r2SCAN run on MgCd3SeTe3 (R3m) finished: lattice constant a = 4.533 Å, lattice constant c = 44.49 Å
r²SCAN+rVV10 run on BeP₂ (C2/c, No. 15), vanadium atom occupying a P lattice site (site 1 of 5), 1 in 16 finished: net spin moment of the cell = 4 μB, largest spin moment on one atom = 2.625 μB
HSE06 run on Ca₂N (R-3m, No. 166), P atom occupying a N lattice site, 1 in 16 finished: density of states within about 0.4 eV of the Fermi level = 0.234 states/eV per atom
r2SCAN run on RbH₂SeI (Pmma, No. 51), Cl atom occupying an I lattice site, 12.5% Cl (remark: doubtful) finished: lattice constant c = 6.343 Å, mean distance from the doped site to its 2 nearest neighbours = 2.447 Å
HSE06 run on RbIO₂F₂ (Pca2₁, No. 29) finished: computed smallest direct gap = 5.992 eV
r2SCAN run on HfTaB₄ (P6/mmm, No. 191), Zr atom occupying a Hf lattice site, 1 in 4 (remark: doubtful) finished: density of states within about 0.4 eV of the Fermi level = 0.230 states/eV per atom
GW (G₀W₀@r²SCAN) run on ullmannite-type IrSbSe (P213) finished: computed band gap = 1.5 eV
PBEsol run on MgNiP (P4/nmm, No. 129), Ca atom occupying a Mg lattice site, 1 in 16 finished: substitution energy = -0.5 eV
r²SCAN+D3(BJ)-ATM run on Ta3Nb2 (I4/mmm), Mo substituting for Ta (next to 4 Nb and 4 Ta), 1 in 15 finished: density of states within about 0.4 eV of the Fermi level = 1.259 states/eV per atom
r2SCAN run on YScCS (R3m, No. 160), Si atom occupying a C lattice site, 1 in 13 finished: lattice constant a = 3.619 Å, lattice constant c = 18.47 Å, mean distance from the doped site to its 6 nearest neighbours = 2.642 Å, change in volume per atom = 1.931 %
rMS-RPBEl run on W2Pt4Ni3 (C2/m) finished: density of states within about 0.4 eV of the Fermi level = 0.545 states/eV per atom
r2SCAN run on ordered AlAs₀.₆Sb₀.₄ (R3m, No. 160), neutral Al on the Sb site (site 2 of 2), 40-atom cell (remark: doubtful) finished: computed widest gap near the Fermi level = 0.207 eV
SevenNet-0 (machine-learned potential) run on Sc₃IrO (R-3c, No. 167) finished: lowest optical phonon at the zone centre (negative if imaginary) = 14.09 cm⁻¹
HSE06 run on Sc₆SiSe₅ (C2/m, No. 12) (remark: doubtful: it includes the strain energy of another functional's geometry) finished: formation energy = -1.7 eV/atom
r²SCAN+rVV10 run on RhNi₃Se₈ (P-3m1, No. 164), neutral Ni interstitial, 36-atom cell, from the pure elements (remark: doubtful: it includes the strain energy of another functional's geometry) finished: formation energy = -0.1 eV
r2SCAN run on Y₃Zn (P4/mmm, No. 123), Cu atom occupying a Zn lattice site, 1 in 8 finished: substitution energy = 0.4 eV
optB86b-vdW run on GaNbO₄ (C2/m, No. 12), S atom occupying an O lattice site (site 1 of 4), 1 in 24 (remark: doubtful: it includes the strain energy of another functional's geometry) finished: substitution energy = 4.1 eV
vdW-DF-cx run on YPdAs (Pnma, No. 62), (100) surface plane, 13.9 Å film finished: work function = 2.7 eV
rev-vdW-DF2 run on C11b Cr₂Al (I4/mmm, No. 139), vanadium atom occupying an Al lattice site, 1 in 9 (remark: doubtful: it includes the strain energy of another functional's geometry) finished: substitution energy = 0.2 eV
PBEsol run on Ir₅Co (P-62m, No. 189), (10-10) surface plane, 16.1 Å film (remark: not the ground state) finished: mean distance to the nearest neighbour = 2.588 Å, distance between the film's outermost nuclei = 14.57 Å, shortest distance between two atoms = 2.518 Å
optB88-vdW run on La₂PtAl₆Si₄ (R-3m, No. 166) finished: density of states within about 0.4 eV of the Fermi level = 0.281 states/eV per atom
r²SCAN+D3(BJ) run on MgCu₂SiS₄ (Pmn2₁, No. 31), Ta atom occupying a Mg lattice site, 1 in 4 finished: substitution energy = 4.2 eV
r²SCAN+SOC run on Ni₃InC (R-3m, No. 166), N atom occupying a C lattice site, 1 in 7 (remark: doubtful: it includes the strain energy of another functional's geometry) finished: substitution energy = -0.3 eV
PBEsol run on Fe₆Co₃Ni₃Pt₂ (Amm2, No. 38) finished: volume = 12 Å³/atom
LDA+U run on KLi₂NiO₂ (I4/mmm, No. 139) finished: spin polarisation near the Fermi level = -100 %, largest spin moment on one atom = 0.784 μB
PBEsol run on TiVO₄, (010) slab, about 8 Å thick ({100} on the underlying tetragonal axes) finished: work function = 4.6 eV
r2SCAN run on Nb5WC2N4 (Imm2), Ta substituting for Nb (site 1 of 3), 1 in 10 finished: density of states within about 0.4 eV of the Fermi level = 0.311 states/eV per atom
PET-MAD-S 1.6 (machine-learned potential) run on PtAl₄Ge (P4/mmm, No. 123), (101) surface plane, 10.3 Å film finished: surface energy = 1.1 J/m2
PBEsol run on L21 FeCo₂Ga finished: largest spin moment on one atom = 2.769 μB
HSE06 run on Sc₄SbTeSe₂ (P2/m, No. 10) finished: bulk modulus = 78 GPa
LDA run on ordered Hf₀.₂₅Zr₀.₇₅S₂ (R-3m, No. 166), 2D sheet, 3 layers finished: electron affinity = 5.7 eV
r2SCAN run on La₂Ir₄InAs₃ (P-4m2, No. 115), neutral As interstitial, 30-atom cell finished: density of states within about 0.4 eV of the Fermi level = 0.502 states/eV per atom